Q: What does rev-vdW-DF2 give for a neutral Ga-on-Au antisite in AuGaAl (I-4m2) (under +4.5% of biaxial strain in the (001) plane, 24-atom cell, from the pure elements) (remark: doubtful: it includes the strain energy of another functional's geometry)?
A: The defect formation energy is 1.1 eV.

Task: estimate the PBEsol result for neutral V_Ga (site 1 of 2) in trigonal Al3Ga2InN6 (P3m1) (36-atom cell).
Answer: mean outward shift of the defect site's first shell of neighbours 0.225 Å and largest shift of a host atom 0.227 Å

Q: What does PBEsol give for tetragonal diindium pentatelluride (I4/m)?
A: The lattice constant a is 7.960 Å, the lattice constant c is 7.271 Å, the density is 6.254 g/cm³, the mean distance to the nearest neighbour is 2.848 Å and the shortest distance between two atoms is 2.821 Å.

Task: estimate the optB88-vdW result for neutral Hf_Zr (site 3 of 3) in triclinic ordered Hf0.25Zr0.75O2 (P1) (36-atom cell, from the pure elements) (remark: doubtful: it includes the strain energy of another functional's geometry).
Answer: defect formation energy -0.3 eV